Simulation summary

HSE06 + SOC gives holes in BaSrOTe (P4/nmm) a highest power factor normalised by the relaxation time at 300 K of 14 ×10¹⁰ W/(m K² s), a highest power factor normalised by the relaxation time at 600 K of 36 ×10¹⁰ W/(m K² s) and a highest power factor normalised by the relaxation time at 900 K of 59 ×10¹⁰ W/(m K² s).

HSE06 + SOC predicts that p-type carriers in ordered Mg0.2Cd0.8Te (R3m, rhombohedral) has a highest power factor normalised by the relaxation time at 300 K of 3.9 ×10¹⁰ W/(m K² s), a highest power factor normalised by the relaxation time at 600 K of 11 ×10¹⁰ W/(m K² s) and a highest power factor normalised by the relaxation time at 900 K of 21 ×10¹⁰ W/(m K² s).

r2SCAN + SOC predicts that n-type carriers in Bi2Sn5S8 (P-3m1, trigonal) (remark: The undoped crystal's own electrons and holes change the coefficient by 10 μV/K or more up to 10²⁰ per cm³ at 300 K, up to 10²⁰ at 600 K and up to 10²⁰ at 900 K, and the second set's often at heavier doping and lower temperature too. Those values, of which some even have their sign reversed, hang on the overlap, and on giving electrons and holes the same relaxation time. r2SCAN can close a real gap. HSE06 gives these bands no gap) has a highest power factor normalised by the relaxation time at 300 K of 3.9 ×10¹⁰ W/(m K² s), a highest power factor normalised by the relaxation time at 600 K of 9.7 ×10¹⁰ W/(m K² s) and a highest power factor normalised by the relaxation time at 900 K of 15 ×10¹⁰ W/(m K² s).

r2SCAN + SOC predicts that p-type carriers in LuTa3O9 (P21/m, monoclinic) has a highest power factor normalised by the relaxation time at 300 K of 27 ×10¹⁰ W/(m K² s).

r2SCAN + SOC predicts that n-type carriers in ordered W0.75Mo0.25Te1.5Se0.5 (P3m1, trigonal) (remark: The undoped crystal's own electrons and holes change the coefficient by 10 μV/K or more up to 10¹⁸ per cm³ at 300 K, up to 10¹⁹ at 600 K and up to 10²⁰ at 900 K, and the second set's often at heavier doping and lower temperature too. Those values hang on the gap, and on giving electrons and holes the same relaxation time. r2SCAN usually makes a gap too narrow. HSE06 gives these bands a gap of 0.30 eV) has a (S²σ/τ)_max at T = 900 K subject to abs(S) ≥ 100 μV/K of 8.3 ×10¹⁰ W/(m K² s).

HSE06 + SOC predicts that p-type carriers in antimony sulfide (P21/c, monoclinic) has a highest power factor normalised by the relaxation time at 600 K of 27 ×10¹⁰ W/(m K² s).

HSE06 + SOC predicts that n-type carriers in cesium hydroxide (Pnma, orthorhombic) has a highest power factor normalised by the relaxation time at 300 K of 6.1 ×10¹⁰ W/(m K² s), a highest power factor normalised by the relaxation time at 600 K of 19 ×10¹⁰ W/(m K² s) and a highest power factor normalised by the relaxation time at 900 K of 34 ×10¹⁰ W/(m K² s).

HSE06 + SOC gives p-type carriers in BaCu2O2 (I41/amd, tetragonal) a highest power factor normalised by the relaxation time at 300 K of 6.9 ×10¹⁰ W/(m K² s), a highest power factor normalised by the relaxation time at 600 K of 13 ×10¹⁰ W/(m K² s) and a highest power factor normalised by the relaxation time at 900 K of 18 ×10¹⁰ W/(m K² s).

HSE06 + SOC gives p-type carriers in LaZnSn (P63/mmc, hexagonal) a highest power factor normalised by the relaxation time at 900 K of 0.11 ×10¹⁰ W/(m K² s).

r2SCAN + SOC gives n-type carriers in colquiriite-type LiCaGaF6 a highest power factor normalised by the relaxation time at 900 K of 16 ×10¹⁰ W/(m K² s).

HSE06 + SOC gives p-type carriers in Ba5In4Te4S7 (Imm2, orthorhombic) a highest power factor normalised by the relaxation time at 300 K of 3.0 ×10¹⁰ W/(m K² s), a highest power factor normalised by the relaxation time at 600 K of 5.4 ×10¹⁰ W/(m K² s) and a highest power factor normalised by the relaxation time at 900 K of 7.7 ×10¹⁰ W/(m K² s).

r2SCAN + SOC gives p-type carriers in Ba4P2O (Cmce, orthorhombic) (remark: The undoped crystal's own electrons and holes change the coefficient by 10 μV/K or more up to 10¹⁸ per cm³ at 900 K, and the second set's often at heavier doping and lower temperature too. Those values hang on the gap, and on giving electrons and holes the same relaxation time. r2SCAN usually makes a gap too narrow. HSE06 gives these bands a gap of 1.58 eV) a highest power factor normalised by the relaxation time at 900 K of 35 ×10¹⁰ W/(m K² s).

HSE06 + SOC gives n-type carriers in Sr4SbPO (I4mm, tetragonal) a (S²σ/τ)_max at T = 900 K subject to abs(S) ≥ 100 μV/K of 13 ×10¹⁰ W/(m K² s).

HSE06 + SOC gives p-type carriers in lithium tellurate (P4122, tetragonal) (remark: The holes are so heavy that they may hop rather than move in bands, which the calculation assumes) a highest power factor normalised by the relaxation time at 300 K of 8.1 ×10¹⁰ W/(m K² s), a highest power factor normalised by the relaxation time at 600 K of 10 ×10¹⁰ W/(m K² s) and a highest power factor normalised by the relaxation time at 900 K of 11 ×10¹⁰ W/(m K² s).

HSE06 + SOC gives p-type carriers in AgCuCdSnSe4 (I-4, tetragonal) a (S²σ/τ)_max at T = 300 K subject to abs(S) ≥ 100 μV/K of 7.5 ×10¹⁰ W/(m K² s).

HSE06 + SOC predicts that holes in Bi4SnS7 (P-3m1) has a highest power factor normalised by the relaxation time at 300 K of 21 ×10¹⁰ W/(m K² s), a highest power factor normalised by the relaxation time at 600 K of 25 ×10¹⁰ W/(m K² s) and a highest power factor normalised by the relaxation time at 900 K of 23 ×10¹⁰ W/(m K² s).

r2SCAN + SOC gives n-type carriers in hafnium silicon selenide (P4/nmm, tetragonal) (remark: The undoped crystal's own electrons and holes change the coefficient by 10 μV/K or more up to 10²¹ per cm³ at 300 K, up to 10²¹ at 600 K and up to 10²¹ at 900 K, and the second set's often at heavier doping and lower temperature too. Those values hang on the overlap, and on giving electrons and holes the same relaxation time. r2SCAN can close a real gap. HSE06 gives these bands no gap) a highest power factor normalised by the relaxation time at 900 K of 0.85 ×10¹⁰ W/(m K² s).

r2SCAN + SOC gives p-type carriers in Ca4Cu3Zn2P5 (P63/mmc, hexagonal) (remark: The undoped crystal's own electrons and holes change the coefficient by 10 μV/K or more up to 10¹⁹ per cm³ at 300 K, up to 10¹⁹ at 600 K and up to 10²⁰ at 900 K, and the second set's often at heavier doping and lower temperature too. Those values hang on the gap, and on giving electrons and holes the same relaxation time. r2SCAN usually makes a gap too narrow. HSE06 gives these bands a gap of 0.59 eV) a highest power factor normalised by the relaxation time at 300 K of 5.4 ×10¹⁰ W/(m K² s), a highest power factor normalised by the relaxation time at 600 K of 9.1 ×10¹⁰ W/(m K² s) and a highest power factor normalised by the relaxation time at 900 K of 18 ×10¹⁰ W/(m K² s).

HSE06 + SOC gives p-type carriers in BaSbF5 (Pbcm, orthorhombic) a highest power factor normalised by the relaxation time at 600 K of 11 ×10¹⁰ W/(m K² s) and a highest power factor normalised by the relaxation time at 900 K of 14 ×10¹⁰ W/(m K² s).

HSE06 + SOC predicts that p-type carriers in half-Heusler TaFeSb has a highest power factor normalised by the relaxation time at 300 K of 31 ×10¹⁰ W/(m K² s), a highest power factor normalised by the relaxation time at 600 K of 83 ×10¹⁰ W/(m K² s) and a highest power factor normalised by the relaxation time at 900 K of 130 ×10¹⁰ W/(m K² s).

HSE06 + SOC gives p-type carriers in ordered Hg0.25Zn0.75O (Pmn21, orthorhombic) a (S²σ/τ)_max at T = 300 K subject to abs(S) ≥ 100 μV/K of 9.9 ×10¹⁰ W/(m K² s).

HSE06 + SOC gives n-type carriers in Cs2(N3)Br (P4/mbm, tetragonal) a (S²σ/τ)_max at T = 300 K subject to abs(S) ≥ 100 μV/K of 6.7 ×10¹⁰ W/(m K² s).

HSE06 + SOC gives p-type carriers in lutetium titanate (C2/m, monoclinic) a highest power factor normalised by the relaxation time at 300 K of 19 ×10¹⁰ W/(m K² s), a highest power factor normalised by the relaxation time at 600 K of 33 ×10¹⁰ W/(m K² s) and a highest power factor normalised by the relaxation time at 900 K of 37 ×10¹⁰ W/(m K² s).

r2SCAN + SOC predicts that p-type carriers in BaNb2O3(PO4)2 (R-3c, rhombohedral) (remark: The holes are so heavy that they may hop rather than move in bands, which the calculation assumes) has a highest power factor normalised by the relaxation time at 300 K of 6.8 ×10¹⁰ W/(m K² s), a highest power factor normalised by the relaxation time at 600 K of 9.3 ×10¹⁰ W/(m K² s) and a highest power factor normalised by the relaxation time at 900 K of 10 ×10¹⁰ W/(m K² s).

HSE06 + SOC gives n-type carriers in As2TeSe2 (R3m, rhombohedral) a (S²σ/τ)_max at T = 600 K subject to abs(S) ≥ 100 μV/K of 43 ×10¹⁰ W/(m K² s).

HSE06 + SOC gives p-type carriers in LiAgV2O4F4 (P2/c, monoclinic) (remark: The holes are so heavy that they may hop rather than move in bands, which the calculation assumes) a highest power factor normalised by the relaxation time at 300 K of 3.8 ×10¹⁰ W/(m K² s), a highest power factor normalised by the relaxation time at 600 K of 4.6 ×10¹⁰ W/(m K² s) and a highest power factor normalised by the relaxation time at 900 K of 5.4 ×10¹⁰ W/(m K² s).

r2SCAN + SOC gives holes in Y2ZnS4 (Pnma) a highest power factor normalised by the relaxation time at 600 K of 19 ×10¹⁰ W/(m K² s) and a highest power factor normalised by the relaxation time at 900 K of 26 ×10¹⁰ W/(m K² s).

HSE06 + SOC gives n-type carriers in MgHf2O5 (Cmcm, orthorhombic) a highest power factor normalised by the relaxation time at 300 K of 6.4 ×10¹⁰ W/(m K² s) and a highest power factor normalised by the relaxation time at 600 K of 18 ×10¹⁰ W/(m K² s).

HSE06 + SOC gives p-type carriers in CsPdCl3 (Ibam, orthorhombic) (remark: The holes are so heavy that they may hop rather than move in bands, which the calculation assumes) a highest power factor normalised by the relaxation time at 300 K of 4.0 ×10¹⁰ W/(m K² s), a highest power factor normalised by the relaxation time at 600 K of 4.0 ×10¹⁰ W/(m K² s) and a highest power factor normalised by the relaxation time at 900 K of 4.0 ×10¹⁰ W/(m K² s).

HSE06 + SOC predicts that p-type carriers in Ba3Ga2N4 (Pnna, orthorhombic) has a highest power factor normalised by the relaxation time at 300 K of 10 ×10¹⁰ W/(m K² s), a highest power factor normalised by the relaxation time at 600 K of 16 ×10¹⁰ W/(m K² s) and a highest power factor normalised by the relaxation time at 900 K of 18 ×10¹⁰ W/(m K² s).

HSE06 + SOC gives n-type carriers in ReP3 (Pnma, orthorhombic) a highest power factor normalised by the relaxation time at 300 K of 10 ×10¹⁰ W/(m K² s), a highest power factor normalised by the relaxation time at 600 K of 33 ×10¹⁰ W/(m K² s) and a highest power factor normalised by the relaxation time at 900 K of 57 ×10¹⁰ W/(m K² s).

r2SCAN + SOC predicts that n-type carriers in CaAg2V4O12 (P4/nbm, tetragonal) (remark: The electrons are so heavy that they may hop rather than move in bands, which the calculation assumes) has a highest power factor normalised by the relaxation time at 300 K of 6.8 ×10¹⁰ W/(m K² s), a highest power factor normalised by the relaxation time at 600 K of 6.4 ×10¹⁰ W/(m K² s) and a highest power factor normalised by the relaxation time at 900 K of 5.8 ×10¹⁰ W/(m K² s).